Computed values

DFT-r2SCAN gives CsLa₂H₂S₂ [#164] a magnetization M of 0.00 μ_B/atom.